[SevenNet-l3i5 (machine-learned potential)] HfZr2TaMo2 (Imm2): formation energy from the elements = 0.10 eV per atom
[PBE] BaSrZr2O6 (Cmmm): formation energy from the elements = -3.29 eV per atom
[SevenNet-l3i5 (machine-learned potential)] Sr2RuBiO6 (P4/mmm): formation energy from the elements = -1.66 eV per atom
[PBEsol] YAlSe3 (R-3c): formation energy from the elements = -1.19 eV per atom